DFT results

YRh3Ga2 (P6/mmm) / r2SCAN+rVV10 / spin polarization of the current (negative for minority spin): 0.0 % / rms Fermi velocity: 5.78 10⁵ m/s / minimum directional plasma frequency: 2.81 eV / ρλ: 13.0 10⁻¹⁶ Ω m² / ρλ along the best axis: 6.3 10⁻¹⁶ Ω m² / worst-axis ρλ product: 28.5 10⁻¹⁶ Ω m²
BaSi3 (P63/mmc) / r2SCAN+rVV10 / spin polarization of the current (negative for minority spin): 0.0 % / rms Fermi velocity: 9.08 10⁵ m/s / minimum directional plasma frequency: 2.80 eV / ρλ: 14.6 10⁻¹⁶ Ω m² / ρλ along the best axis: 6.5 10⁻¹⁶ Ω m² / worst-axis ρλ product: 38.5 10⁻¹⁶ Ω m²
CdGa6Al (Pm) / r2SCAN+rVV10 / spin polarization of the current (negative for minority spin): 0.0 % / rms Fermi velocity: 8.43 10⁵ m/s / minimum directional plasma frequency: 2.67 eV / ρλ: 20.9 10⁻¹⁶ Ω m² / ρλ along the best axis: 11.0 10⁻¹⁶ Ω m² / worst-axis ρλ product: 49.8 10⁻¹⁶ Ω m²
InNbS2 (P-6m2) / DFT-r2SCAN / spin polarization of the current (negative for minority spin): 0.0 % / minimum directional plasma frequency: 2.61 eV / plasma frequency maximized over polarization directions: 3.45 eV / ρλ: 25.7 10⁻¹⁶ Ω m² / ρλ along the best axis: 22.5 10⁻¹⁶ Ω m² / worst-axis ρλ product: 35.9 10⁻¹⁶ Ω m²